First-principles data

r2SCAN+rVV10 predicts that hexagonal Cs$_2$S (P6$_3$/mmc) has a bulk modulus K of 16 GPa. In experiments on Cs2S (Pnma), the bulk modulus is 6.7 GPa.
r2SCAN gives rhombohedral HgCoS$_2$ (R3m) a net magnetization of 0.00 μ_B/atom.
r2SCAN gives Co₉Lu₅MnSi₂Zr (P3m1, #156) a mean atomic volume of 14.6 A^3/atom.
r2SCAN predicts that orthorhombic Sc$_7$Ta$_2$Al$_7$ (Fmm2) has a formation energy of -0.40 eV per atom.
r2SCAN predicts that the (101) surface of Li3PO4 (I-42m) has a surface energy per unit area of 0.93 J m-2.
r2SCAN+U predicts that orthorhombic CuIn$_2$O$_4$ (Imma) has a largest site-resolved magnetic moment of 0.72 Bohr magnetons, a spontaneous magnetization of 0.00 T and an energy by which FM order is favored over the best competing order of -7 meV per magnetic atom.
r2SCAN predicts that Sc3AlN4 (Cmc21) has a mean atomic volume of 11.1 A^3/atom.
PBEsol+DMFT at 600 K with J = 0.6 eV and a fixed double counting predicts that tetragonal YCr$_2$Si$_2$ (I4/mmm) (j: 0.6, double counting: fixed, bands: pbesol, kelvin: 600) has a share of the density of states projected onto magnetic ions at the poorer gap edge in dynamical mean-field theory (0 if there is no gap or a wide band sets it) of 0.00 %.
r2SCAN gives orthorhombic ZrOS (Pnma) a rigidity modulus of 63 GPa and a Young's modulus of 157 GPa.
HSE06 predicts that monoclinic Ca$_2$PdRhF$_8$ (C2/m) has a formation energy of -2.72 eV per atom.
r2SCAN predicts that the (110) surface of Fe2MnSi (Fm-3m) has a surface energy per unit area of 2.29 J m-2.
HSE06 with spin-orbit coupling gives orthorhombic HgCd$_2$TeSe$_2$ (Imm2) an E$_g$,dir − E$_g$ (HSE06+SOC) of 0.00 eV and a HSE06 energy gap without minus with spin-orbit interaction of 0.16 eV.
r2SCAN gives anti-CdCl2-type Cs$_2$O (R$\bar{3}$m) a crystal density of 4.56 g/cm^3, an energy relative to competing phases of -132 meV atom⁻¹ and a cohesive energy of 2.52 eV per atom. As measured, it has a density of 4.71 g/cm³ (anti-CdCl2 type, powder, calculated from measured lattice constants, X-ray density) and a cohesive energy of 179.6 kcal/mol (experimental atomization energy per formula unit).
r2SCAN gives monoclinic Gd$_2$RuO$_5$ (C2/m) (remark: the magnetic order is undecided) a largest site-resolved magnetic moment of 6.87 Bohr magnetons, a spontaneous magnetization of 0.27 T and an energy by which FM order is favored over the best competing order of -7 meV per magnetic atom.
r2SCAN gives the (30$\bar{1}$) face of monoclinic Li$_6$Nb$_4$Mn$_5$H$_{30}$ (C2/m) an electron work function of 3.44 eV.
HSEsol gives Fr2AgInF6 (Fm-3m) a formation energy of -2.46 eV per atom.